r²SCAN+rVV10 predicts that a surface O atom (bonded to 2 Ta, and to Ti of the adsorbate; 2.6 Å below the adsorbate-free surface's top heavy atom) beside the adsorbed product of the step O-H* + Ti(NMe2)4 → O-Ti(NMe2)3* + HNMe2 on amorphous Ta2O5 with 4.7 OH groups/nm² (surface coverage 0.79 nm⁻²) (remark: one small patch, and a learned potential made the glass; the surface is metastable, as it has a lower form; the product may have lower forms) has a shortest bond length O-Ta of 1.81 Å, a longest bond length O-Ta of 2.18 Å and a bond length O-Ti (to the adsorbate) of 2.66 Å.